Calculated properties

crystal & case & method & remark & result \\
\hline
w-AlN & pair made of a scandium-on-aluminum substitution and a sulfur-on-nitrogen substitution (ScAl–SN), charge 0, spin 1/2, about Cs symmetry, nucleus: N with 3 Al at 1.83 to 1.85 Å and 1 Sc at 2.14 Å, 2.14 Å from the atom with the most spin & r²SCAN on HSE06 geometries & - & ¹⁴N quadrupole coupling constant e²qQ/h -0.78 MHz; site spin magnetisation (Voronoi-cell integration) 0.033 electrons \\
Pca2_1 ZrO$_{2}$ (111) slab in vacuum (6 cation layers) & polar axis c, with 1 × (OH⁻ added on the positive face and H⁺ added on the negative face), doped with 2 N for O and 1 O vacancy per 46 Å² cell, dopants in the middle layers & PBEsol on r²SCAN+rVV10 geometries & not checked against measurements; the doped film is only metastable; sensitive to the arrangement of H; its sign can depend on which middle layer the dopants took & doping-induced change in the vacuum level difference (positive polar surface minus negative polar surface) 0.16 eV \\
the gas-phase ligand exchange WH2Cp2 + Al(N(CH3)2)3 → WH(N(CH3)2)Cp2 + AlH(N(CH3)2)2 & - & PW6B95-D3(BJ)//ωB97X-D3(BJ) & not checked against measurements & H(products) − H(reactants) at 298 K 103.2 kJ mol⁻¹ \\
initially bare monoclinic WO$_{3}$ (001) surface at a HCl coverage of 1.8 nm⁻² & removal of one surface atom as H2O(g), 1.08 nm² slab cell & RPBE//r²SCAN+rVV10 & not checked against measurements; an upper bound & lowest removal energy found among the sites, with any ligands supplied by the surface 0.51 eV \\
InGaZnO$_{4}$ (amorphous, quench rate = 270 K/ps) & O atom (bonded to 2 Ga and 1 Zn; to 1 In, 1 Ga and 1 Zn without the defect; 2.47 Å from the defect) at an O vacancy with one H 3.0 Å away (charge -1; as H on metal; the missing O was bonded to 1 In, 1 Ga and 1 Zn; the metals nearest to the vacant site are Zn at 1.6 Å, In at 2.0 Å, Ga at 2.5 Å, Zn at 3.1 Å and Zn at 3.5 Å) & HSE06 on r²SCAN geometries & such values missed their lab check; a learned potential made the glass; it may ionize in a larger cell; metals trap two of the electrons, and in HSE06 such forms are almost never as stable as charge +1; includes a lasting rearrangement of the glass & ¹⁷O NMR quadrupolar coupling parameter C_Q 5.34 MHz \\
a-In-Ga-O (cation ratio In:Ga = 1:5) & O atom (bonded to 1 In and 2 Ga; 2.40 Å from the defect) at an O vacancy (charge 0; the missing O was bonded to 3 Ga; nearest metals Ga at 1.5 Å, Ga at 1.5 Å, Ga at 3.4 Å, Ga at 3.7 Å and Ga at 3.7 Å) & HSE06 on r²SCAN geometries & such values missed their lab check; a learned potential made the glass; includes a lasting rearrangement of the glass & ¹⁷O NMR quadrupolar coupling parameter C_Q 4.16 MHz \\
Ta(OH)Cl$_{4}$ + H$_{2}$O → Ta(OH)$_{2}$Cl$_{3}$ + HCl (gas-phase protonolysis) & - & ωB97M-V//ωB97X-D3(BJ) & this method missed its lab check on transition metals' reaction enthalpies & H(products) − H(reactants) at 298 K -6.5 kJ mol⁻¹; ΔG$_{rxn}$ (100 °C, 1 bar) -6.6 kJ mol⁻¹; ΔG$_{rxn}$ (200 °C, 1 bar) -6.8 kJ mol⁻¹; ΔG$_{rxn}$ (300 °C, 1 bar) -7.0 kJ mol⁻¹; ΔG$_{rxn}$ (400 °C, 1 bar) -7.3 kJ mol⁻¹ \\
a single Cl adatom on bare GaAs(110) & - & transition-state theory on rev-vdW-DF2 with r²SCAN+rVV10's prefactor & the same calculation in r2SCAN+rVV10 missed its lab check on barriers & hop frequency per pathway in the second easiest direction at 25 °C 2e-07 s⁻¹; hop frequency per pathway in the second easiest direction at 100 °C 0.0016 s⁻¹; hop frequency per pathway in the second easiest direction at 250 °C 46 s⁻¹; hop frequency per pathway in the second easiest direction at 400 °C 14000 s⁻¹ \\